Formula & Symmetry & Case & Method & Result & experiment \\
\hline
CsCl-type FeCo & - & uniaxial [001] strain of +0.8% & mTASK & DOS within ~0.2 eV of E$_F$ 0.169 states/eV per atom; average v$_F$ 11.07 10⁵ m/s; spin polarisation in the vicinity of the Fermi level 29.46 %; largest local spin magnetic moment μ$_{spin}$ 3.082 μ_B & unstrained FeCo (Pm-3m): ordered moment 2.9 μB (for Fe) \\
La4PdAg3 & Pmm2 & +0.75% biaxial strain in the (001) plane & vdW-DF2 & DOS within ~0.2 eV of E$_F$ 1.060 states/eV per atom & - \\
Hf2VC2N & Imm2 & - & AM05 & DOS within ~0.2 eV of E$_F$ 0.404 states/eV per atom & - \\
NbZr$_3$HfN$_5$ & Imm2, no. 44 & +4.5% [001]/[010] shear strain & r²SCAN & DOS within ~0.2 eV of E$_F$ 0.354 states/eV per atom; E$_{strain}$ 8.795 meV/atom; shearing stress (τ) 5.253 GPa & - \\